non-crystalline In-Ga oxide of metal composition In:Ga = 2:1, O atom (bonded to 4 In; 3.40 Å from the defect) at an O vacancy (charge +2; the missing O was bonded to 1 In and 2 Ga; nearest metals Ga at 2.6 Å, In at 2.7 Å, In at 2.9 Å, Ga at 2.9 Å and Ga at 3.5 Å) / r2SCAN meta-GGA (remark: such values missed their lab check; a learned potential made the glass; includes a lasting rearrangement of the glass) / C_Q(¹⁷O) 2.91 MHz / asymmetry parameter of the nuclear quadrupole interaction 0.78
amorphous In-Ga-Zn oxide (In:Ga:Zn = 3:2:1), O atom (bonded to 1 In, 1 Ga and 1 Zn; 2.04 Å from the defect) at interstitial H (charge +1; as a hydroxyl; nearest metals Zn at 2.3 Å, Ga at 2.4 Å, In at 2.6 Å, Ga at 3.0 Å and In at 3.0 Å) / r2SCAN meta-GGA (remark: such values missed their lab check; a learned potential made the glass) / C_Q(¹⁷O) -4.25 MHz / asymmetry parameter of the nuclear quadrupole interaction 0.87